{"formula": "HfO2", "sg": "Pca21", "case": "La on Hf's site, charge +2, spin 3/2, about C1 symmetry, nucleus: O with 2 Hf at 2.01 to 2.12 Å, 1 O at 2.29 Å and 1 La at 2.48 Å, 2.29 Å from the atom with the most spin", "xc": "HSE06 hybrid DFT", "remark": "a lower, rearranged state exists; the ground state is unsure; the defect's images may have set the spin's place; the electron may be partly the host's own", "p-orbital spin population in the atom's PAW sphere [electrons]": 0.308}
{"formula": "corundum (aluminum oxide)", "case": "pair made of a La atom occupying an Al lattice site and a Zr atom occupying an Al lattice site, charge +2, spin 1/2, about C1 symmetry, nucleus: O with 4 Al at 1.83 to 1.97 Å, 2.73 Å from the atom with the most spin", "xc": "HSE06 hybrid DFT", "p-orbital spin population in the atom's PAW sphere [electrons]": 0.023}